According to revTPSS, a two-dimensional structure of BSe (boron monoselenide) in Fmm2 (1L) (remark: doubtful: it includes the strain energy of another functional's geometry) has an energy of formation of -0.15 eV/atom.

At the PBEsol level, Hf$_{2}$Zr$_{2}$Zn$_{2}$In$_{5}$ in Pm shows an energy of formation of -0.29 eV/atom.

According to r²SCAN+SOC, BaCuSn in C2/m (remark: doubtful: it includes the strain energy of another functional's geometry) has an energy of formation of -0.47 eV/atom.

According to PBEsol, La$_{3}$Pt$_{2}$NiZnSn$_{2}$ in Amm2 has an energy of formation of -0.88 eV/atom.

At the PET-OMat-S (machine-learned potential) level, In$_{2}$AlGa$_{5}$Sb$_{2}$As$_{6}$ in Fmm2 shows an energy of formation of -0.25 eV/atom.

According to PBEsol, Ba$_{3}$Sr$_{3}$SnPb$_{2}$Ge$_{3}$ in C2 has an energy of formation of -0.63 eV/atom.

At the r²SCAN level, SrCa$_{5}$SeTe$_{5}$ in Cm shows an energy of formation of -1.99 eV/atom.

According to r²SCAN-L, CaNi$_{2}$SiAs in I4mm (remark: doubtful: it includes the strain energy of another functional's geometry) has an energy of formation of -0.67 eV/atom.

At the LDA level, Sn$_{3}$TeSe$_{8}$ in R$\bar{3}$m (remark: doubtful: it includes the strain energy of another functional's geometry) shows an energy of formation of -0.23 eV/atom.

According to r²SCAN, Hf$_{3}$SnS$_{8}$ in R$\bar{3}$m has an energy of formation of -1.45 eV/atom.

According to PBEsol, Sc$_{4}$IrCu$_{2}$In in R$\bar{3}$m has an energy of formation of -0.53 eV/atom.

At the SOGGA11 level, Ta4CoNi in Cmme (remark: doubtful: it includes the strain energy of another functional's geometry) shows an energy of formation of -0.22 eV/atom.

At the MACE-MPA-0 (machine-learned potential) level, La$_{3}$NiSn in P6$_{3}$/mmc shows an energy of formation of -0.46 eV/atom.

According to PET-OMat-S (machine-learned potential), Ti$_{3}$Ni$_{13}$ in P$\bar{6}$m2 has an energy of formation of -0.34 eV/atom.

At the PBEsol level, Rb$_{2}$PbSn$_{2}$Se$_{4}$ in C2/m shows an energy of formation of -0.71 eV/atom.

According to r²SCAN, BaSr$_{2}$LaRuZnO$_{8}$ in Amm2 has an energy of formation of -2.60 eV/atom.

At the HSE06 level, PdTeO$_{3}$ in P2$_{1}$/m (remark: doubtful: it includes the strain energy of another functional's geometry) shows an energy of formation of -0.76 eV/atom.

According to LDA, In3Al2As4Sb in Imm2 (remark: doubtful: it includes the strain energy of another functional's geometry) has an energy of formation of -0.24 eV/atom.

At the PBEsol level, Pb2HgO2Cl2 in C2/m shows an energy of formation of -1.03 eV/atom.

At the LAK level, CsNiC$_{2}$N$_{2}$Br in I4/mmm (remark: doubtful: it includes the strain energy of another functional's geometry) shows an energy of formation of -0.57 eV/atom.

According to LDA, Pd$_{2}$Au$_{2}$Ag$_{3}$ in C2/m (remark: doubtful: it includes the strain energy of another functional's geometry) has an energy of formation of -0.06 eV/atom.

According to HSE06, Sc$_{6}$Fe$_{3}$Zn$_{3}$BC$_{2}$ in C2/m (remark: doubtful: it includes the strain energy of another functional's geometry) has an energy of formation of -0.14 eV/atom.

According to rVV10, Ga$_{2}$TeSe in Pnma has an energy of formation of -0.42 eV/atom.

According to PBEsol, BeHg$_{3}$Te$_{3}$S in Pm has an energy of formation of -0.16 eV/atom.